DFT results

At the r²SCAN level, Li7Rh7B4 (Cmmm) shows a volume per atom of 12 A^3/atom.